First-principles data

Within LDA, V<sub>2</sub>Ni<sub>3</sub> (Cmcm) (remark: doubtful: it includes the strain energy of another functional's geometry) is found to have an E<sub>f</sub> of -0.18 eV atom⁻¹.
TiPd<sub>4</sub>Al<sub>3</sub> (R-3m) was studied in MACE-MPA-0 (machine-learned potential), where its E<sub>f</sub> equals -0.80 eV atom⁻¹.
Within r²SCAN+D3(BJ)-ATM, InBiO<sub>4</sub> (Cmmm) is found to have an E<sub>f</sub> of -1.33 eV atom⁻¹.
Within vdW-DF2, La<sub>6</sub>SbBiAs<sub>4</sub> (C2) (remark: doubtful: it includes the strain energy of another functional's geometry) is found to have an E<sub>f</sub> of -1.36 eV atom⁻¹.
Within WC, Ag<sub>3</sub>AuCd<sub>2</sub>O<sub>8</sub> (P-1) (remark: doubtful: it includes the strain energy of another functional's geometry) is found to have an E<sub>f</sub> of -0.41 eV atom⁻¹.
Rb<sub>2</sub>NiSb<sub>2</sub> (Cmcm) was studied in r²SCAN+rVV10, where its E<sub>f</sub> equals -0.42 eV atom⁻¹.
Within PBEsol, CaPt<sub>2</sub>GeSi (P4/nmm) is found to have an E<sub>f</sub> of -0.91 eV atom⁻¹.
Within PBEsol, GdMnO<sub>3</sub> (gadolinium manganite) (Pnma) (remark: not the ground state) is found to have an E<sub>f</sub> of -2.67 eV atom⁻¹.
Ta<sub>2</sub>MoO<sub>6</sub> (P4<sub>2</sub>/mnm) was studied in LDA (remark: doubtful: it includes the strain energy of another functional's geometry), where its E<sub>f</sub> equals -2.80 eV atom⁻¹.
Within WC, antifluorite dimagnesium carbide (remark: doubtful: it includes the strain energy of another functional's geometry) is found to have an E<sub>f</sub> of 0.22 eV atom⁻¹.
Within r2SCAN, Rb2PdBr2ClI (Amm2) is found to have an E<sub>f</sub> of -1.45 eV atom⁻¹.
In experiments on InCl3 (C2/m), the formation enthalpy is -128.4 kcal/mol (298 K). InCl<sub>3</sub> (indium(III) chloride) (C2/m) was studied in vdW-DF-C09, where its E<sub>f</sub> equals -1.39 eV atom⁻¹.
Ni<sub>3</sub>Au<sub>2</sub>In<sub>2</sub> (R-3m) was studied in LDA (remark: doubtful: it includes the strain energy of another functional's geometry), where its E<sub>f</sub> equals -0.08 eV atom⁻¹.
Within r2SCAN, Cs2BeO2 (C2/m) is found to have an E<sub>f</sub> of -1.98 eV atom⁻¹.
Ni<sub>2</sub>Co<sub>5</sub>Ru<sub>3</sub> (Amm2) was studied in SevenNet-l3i5 (machine-learned potential), where its E<sub>f</sub> equals 0.10 eV atom⁻¹.
Within LDA, Nb4GeC2Sb (P-6m2) (remark: doubtful: it includes the strain energy of another functional's geometry) is found to have an E<sub>f</sub> of -0.56 eV atom⁻¹.